Simulation summary

gas-phase reaction MoCl5 + SiH3NHSiH3 → Mo(N(SiH3)2)Cl4 + HCl, second reactant: a molecular model of an imide bridge; surface modeled: silicon nitride / ωB97X-D3(BJ) / Mo-Cl distance (reacting bond in the first reactant) 2.28 Å / Mo-Cl Mayer bond order (reacting bond in the first reactant) 1.13 / Hirshfeld charge on the Mo in the first reactant 0.65 e / H-N distance (reacting bond in the second reactant) 1.01 Å / H-N Mayer bond order (reacting bond in the second reactant) 0.91
gaseous GaHMe2, name: hydridodimethylgallium / ωB97X-D3(BJ) / Ga-H distance (center to ligand) 1.576 Å / Ga-C distance (center to ligand) 1.970 Å / C-Ga-C angle 120 degrees / smallest C-Ga-H angle 119 degrees / largest C-Ga-H angle 121 degrees
uncovered (0001) face of cobalt, C atom (bonded to 2 F and C, and to Co of the surface; one of 2 alike) of intact adsorbed hexafluorobutadiene, θ = 1.19 nm⁻² / r2SCAN ΔSCF on r2SCAN+rVV10 geometries (remark: not checked against measurements) / core-level C 1s binding-energy shift (relative to C bonded to 2 F and C in gaseous C4F6, after adding the adsorbate-free surface's work function) -3.41 eV / initial-state part of the C 1s shift (relative to C bonded to 2 F and C in gaseous C4F6, after adding the adsorbate-free surface's work function) -0.15 eV / final-state (screening) part of the C 1s shift (relative to C bonded to 2 F and C in gaseous C4F6, after adding the adsorbate-free surface's work function) -3.26 eV
dissociation of adsorbed AlH(N(CH3)2) into adsorbed AlH and adsorbed N(CH3)2 on Mo(110) / optB88-vdW//rev-vdW-DF2 (remark: this method puts whole depositions too far uphill; a bond is so stretched that an adsorbate may be little more than its pieces) / reaction energy (each species adsorbed separately) 0.01 eV
polar orthorhombic (space group No. 29) HfO2 co-substituted with Al (12.5% of cation sites) and Ce (6.25% of cation sites) plus compensating O-site vacancies (3.12% of O sites), zero external stress, random alloy modelled by one Hf26Al4Ce2O62 SQS / r2SCAN+rVV10 (remark: not checked against measurements) / lattice constant a 5.236 Å / lattice constant b 4.974 Å / lattice constant c 5.051 Å
gas-phase reaction Al(OMe)3 → Al(OMe)2 + OMe / a collision-limit estimate on PBE0-D3(BJ) (remark: not checked against measurements) / log10 of an upper bound on the high-pressure rate constant in s⁻¹ (200 °C) -29.7 / log10 of an upper bound on the high-pressure rate constant in s⁻¹ (300 °C) -21.1 / log10 of an upper bound on the high-pressure rate constant in s⁻¹ (400 °C) -15.1
amorphous multicomponent oxide with In, Ga and Zn cations in a mole ratio of 2:1:1, O atom (bonded to 3 In; 3.13 Å from the defect) at an O vacancy (charge +2; the missing O was bonded to 3 In and 1 Zn; nearest metals Zn at 2.1 Å, In at 2.2 Å, In at 2.8 Å, In at 2.9 Å and Ga at 3.1 Å) / LAK on r2SCAN geometries (remark: such values missed their lab check; a learned potential made the glass; includes a lasting rearrangement of the glass) / quadrupole coupling C_Q of ¹⁷O 3.79 MHz
H-covered AlN(0001)-2×2 with N adatoms, neutral P atom on N's site, simulation cell of area 1.00 nm² / rev-vdW-DF2//r2SCAN+rVV10 (remark: r2SCAN+rVV10 missed its lab check) / segregation energy from the sixth atomic layer to an adatom's place (negative if favourable) -3.43 eV / segregation energy from the sixth atomic layer to the second atomic layer (negative if favourable) -3.71 eV / segregation energy from the sixth atomic layer to the fourth atomic layer (negative if favourable) -0.31 eV
reaction cyclo[CH2CH2CH2CHCH2CH2CHCH]* → cod* + H* on Si-terminated PtSi(011) (axes b < a < c), cod: 1,5-cyclooctadiene / rev-vdW-DF2 / C-H distance in the transition state (breaking bond) 1.16 Å / magnitude of the transition state's imaginary frequency (rigid slab) 62 cm-1 / net Bader charge on the adsorbate in the transition state -0.88 e / zero-point correction to the forward barrier -0.12 eV
gaseous WCl3(NH2)⁻, quartet, anion of: amidotrichlorotungsten / r2SCAN-D4//ωB97X-D3(BJ) (remark: the doublet is spin-contaminated, so the true gap may differ much) / electronic energy of the doublet relative to the quartet 0.23 eV
m-HfO2, tin substituting for hafnium, lowest-energy structure taken separately for each charge / DD-r2SCAN (remark: not checked against measurements) / lowest principal value of the elastic dipole (positive if it expands the crystal) (charge -2, Fermi level at the valence band top) 17.0 eV / middle principal value of the elastic dipole (positive if it expands the crystal) (charge -2, Fermi level at the valence band top) 18.2 eV / highest principal value of the elastic dipole (positive if it expands the crystal) (charge -2, Fermi level at the valence band top) 27.6 eV
gaseous SiMe(OMe)2⁻, singlet, anion of: dimethoxo(methyl)silicon / ωB97X-D3(BJ) / zero-point energy 3.264 eV
clean (110) facet of W, reaction [C6H5N]H* + Hf(MeCp)2Me(OMe) → [C6H5N]Hf(MeCp)2(OMe)* + CH4 (Hf(MeCp)2Me(OMe) = methoxo(methyl)bis(methylcyclopentadienyl)hafnium) at a full inhibitor layer of aniline (bound by aniline → C6H6N* + ½ H2; 2.0 per nm²), supercell area 1.48 nm², p_gas = 10 Pa / transition-state theory on r2SCAN+rVV10 (remark: not checked against measurements; a spectator ligand has slipped on or left its metal; with estimated vibrations) / log10 of the net rate per site in s⁻¹, ignoring competing reactions (150 °C) -5.5 / log10 of the net rate per site in s⁻¹, ignoring competing reactions (250 °C) -5.3 / log10 of the net rate per site in s⁻¹, ignoring competing reactions (350 °C) -5.1
a free-standing (001) film of 6 cation layers cut from anatase (I41/amd) TiO2, 2×2 cell, with 3 HCl taken up on each face per 57 Å² cell / r2SCAN+rVV10 (remark: not checked against measurements; sensitive to the arrangement of H; the k-mesh can miss a band edge) / electron affinity (from the bulk band edge, face with the higher vacuum level) 5.92 eV / electron affinity (from the bulk band edge, face with the lower vacuum level) 5.88 eV
MoSi2 (space group #139), C11b-type, uniaxial deformation normal to the (100) plane, zero transverse strain / r2SCAN (remark: not checked against measurements; approximate; only a few wavevectors were tested) / true stress at the first instability (by a soft phonon) 42.3 GPa / engineering tensile strain at the first instability 16.4 %
amorphous HfO2 on amorphous SiO2, Hf atom (bonded to 6 O at 2.01 to 2.81 Å; 2.0 Å from the defect's centre; 4.8 Å into the amorphous HfO2 from the interface) at an O vacancy (charge 0; 5.5 Å into the amorphous HfO2 from the interface) in a stack / PBEsol ΔSCF on HSE06 geometries (remark: atoms' shifts narrowly missed their lab check; one small model of the interface; the frozen core made Hf's shifts 21% too large in test molecules) / core-level Hf 4f binding-energy shift (relative to the same atom without the defect) -0.61 eV / initial-state part of the Hf 4f shift (relative to the same atom without the defect) -0.12 eV / final-state (screening) part of the Hf 4f shift (relative to the same atom without the defect) -0.49 eV
gaseous Ti(CF3)Cl3, name: trichloro(trifluoromethyl)titanium / ωB97X-D3(BJ) / Ti-C distance 2.119 Å / Ti-Cl distance (center to ligand) 2.154 Å / C-Ti-Cl angle 104 degrees / Cl-Ti-Cl angle 115 degrees
the gas-phase dissociative ionization e⁻ + Ge(OH)(dmamp) → Ge(OH)⁺ + dmamp + 2 e⁻, dmamp: 1-dimethylamino-2-methyl-2-propoxo / ωB97M-V//ωB97X-D3(BJ) (remark: not checked against measurements) / thermochemical threshold energy at 0 K 11.27 eV
bare Ru(0001), bis(ethylcyclopentadienyl)ruthenium adsorbed on a full inhibitor layer of ethanol (bound by EtOH → C2H5O* + ½ H2; 5.7 per nm²), 1.57 nm² cell / r2SCAN+rVV10 (remark: not checked against measurements) / molecular adsorption energy (negative if bound) -0.65 eV
gaseous ZnH2, name: zinc dihydride / ωB97X-D3(BJ) / Hirshfeld charge on the Zn atom 0.35 e / Hirshfeld charge on each H atom -0.18 e
amorphous multicomponent oxide with In, Ga and Zn cations in a mole ratio of 1:3:2, Ga atom (neighbours O at 1.81, 1.84, 1.85 and 1.90 Å; nearest metal Ga at 2.81 Å; 4.28 Å from the defect) at interstitial H (charge 0; as H on metal; nearest metals Zn at 1.7 Å, Ga at 2.8 Å, Ga at 2.8 Å, Zn at 3.0 Å and Zn at 3.1 Å) / HSE06 on r2SCAN geometries (remark: a learned potential made the glass; the structure isn't a minimum in HSE06; this method's Ga and In couplings were 30 to 70% too small in two measured radicals; the isotropic part lacks core polarization; this form is never the stable one in HSE06) / isotropic ⁶⁹Ga hyperfine coupling 29.6 MHz / principal ⁶⁹Ga hyperfine value (smallest in size) 26.6 MHz / principal ⁶⁹Ga hyperfine value (middle in size) 27.1 MHz / principal ⁶⁹Ga hyperfine value (largest in size) 35.2 MHz
a-SiO2 with an OH site density of 4.1 sites/nm², reaction O-H* + AlMe2(OiPr) → O-AlMe2* + iPrOH (AlMe2(OiPr) = isopropoxodimethylaluminium) at a full inhibitor layer of (dimethylamino)trimethylsilane (bound by SiMe3(NMe2) + H* → SiC3H9* + C2H7N; 2.8 per nm²), supercell area 1.45 nm², p_gas = 10 Pa / transition-state theory on rev-vdW-DF2//r2SCAN+rVV10 (remark: not checked against measurements; one patch of a glass that a learned potential made; the slab has a lower form; with estimated vibrations) / log10 of the net rate per site in s⁻¹, ignoring competing reactions (150 °C) -8.3 / log10 of the net rate per site in s⁻¹, ignoring competing reactions (250 °C) -7.5 / log10 of the net rate per site in s⁻¹, ignoring competing reactions (350 °C) -7.0
(111)Si/Si3N4 structure, Si atom (bonded to 4 N at 1.67 to 1.86 Å; 1.7 Å from the defect's centre; 1.5 Å into the amorphous Si3N4 from the interface) at an N dangling bond (backed by two Si) (charge 0; spin moment 1 μB; 0.8 Å into the amorphous Si3N4 from the interface) in a stack / HSE06 ΔSCF (remark: atoms' shifts narrowly missed their lab check; one small model of the interface; the mean of any spin-split line; not converged with the cell's size; includes a move of the unpaired electrons, which photoemission may not show; the frozen core made Si's shifts 12% too large in test molecules) / core-level Si 2p binding-energy shift (relative to the same atom without the defect) -0.77 eV
Ge(100)-(2×1), with one Cl on each dimer atom, etch step H(g) → H (on its neighbour Ge), with the surface's Ge-Ge parted (the first reaction of H• near the Ge-Ge back bond of (*Ge)2GeCl2; once the site has reacted with 1 Cl2), 1.28 nm² cell / HSE06-D3(BJ)//r2SCAN+rVV10 (remark: not checked against measurements; includes the strain of a crowded layer) / adsorption energy before reaction (negative if bound) -0.02 eV / reaction energy (from the separated reactants to the product) -0.97 eV